First-principles data

DFT-r2SCAN run on threefold-coordinated Ge defect (bonded to three Ge) to which H is added, near the interface of HfO2 on (001)-oriented Ge, 0.6 Å into the Ge from interface 2, the lower (001) face of Ge against HfO2 (remark: one site in one model; this method missed its lab check) finished: Ge-H bond length (charge state 0) = 1.542 Å, harmonic Ge-H stretch wavenumber (charge state 0) = 2021 cm-1, anharmonic Ge-H stretch wavenumber (charge state 0) = 1945 cm-1, harmonic Ge-D stretch wavenumber (charge state 0) = 1439 cm-1, anharmonic Ge-D stretch wavenumber (charge state 0) = 1400 cm-1
DFT-r2SCAN run on a Ge dangling bond (backed by two O and one Ge) with added H near the interface of GeO2 on Ge(001) (model 2), 1.2 Å into the amorphous GeO2 from interface 1 (remark: one site in one model; this method missed its lab check) finished: Ge-H bond length (charge state 0) = 1.525 Å, harmonic Ge-H stretch wavenumber (charge state 0) = 2135 cm-1, anharmonic Ge-H stretch wavenumber (charge state 0) = 2068 cm-1, harmonic Ge-D stretch wavenumber (charge state 0) = 1521 cm-1, anharmonic Ge-D stretch wavenumber (charge state 0) = 1487 cm-1
DFT-r2SCAN run on threefold-coordinated Ge defect (bonded to three Ge) to which H is added, near the interface of SiO2 on (001)-oriented Ge, 0.7 Å into the Ge from interface 1 (remark: one site in one model; this method missed its lab check) finished: Ge-H bond length (charge state 0) = 1.526 Å, harmonic Ge-H stretch wavenumber (charge state 0) = 2121 cm-1, anharmonic Ge-H stretch wavenumber (charge state 0) = 2056 cm-1, harmonic Ge-D stretch wavenumber (charge state 0) = 1511 cm-1, anharmonic Ge-D stretch wavenumber (charge state 0) = 1478 cm-1
ωB97X-D3(BJ) run on gaseous Ge2H4, name: digermene finished: Ge-H bond length = 1.531 Å, Ge-Ge distance = 2.231 Å
DFT-r2SCAN run on H-terminated Ge dangling bond (Ge2O≡Ge-H) near the Al2O3/Ge(001) interface, 0.2 Å into the Ge from interface 2, the lower (001) face of Ge against Al2O3 (remark: one site in one model; this method missed its lab check) finished: Ge-H bond length (charge state 0) = 1.505 Å, harmonic Ge-H stretch wavenumber (charge state 0) = 2228 cm-1, anharmonic Ge-H stretch wavenumber (charge state 0) = 2149 cm-1, harmonic Ge-D stretch wavenumber (charge state 0) = 1587 cm-1, anharmonic Ge-D stretch wavenumber (charge state 0) = 1547 cm-1
DFT-r2SCAN run on Ge dangling bond (backed by two Si and one Ge) with added H near the interface of SiO2 on relaxed Si0.5Ge0.5(001), 0.5 Å into the Si0.5Ge0.5 from interface 2 (remark: one site in one model; this method missed its lab check) finished: Ge-H bond length (charge state 0) = 1.527 Å, harmonic Ge-H stretch wavenumber (charge state 0) = 2126 cm-1, anharmonic Ge-H stretch wavenumber (charge state 0) = 2063 cm-1, harmonic Ge-D stretch wavenumber (charge state 0) = 1514 cm-1, anharmonic Ge-D stretch wavenumber (charge state 0) = 1482 cm-1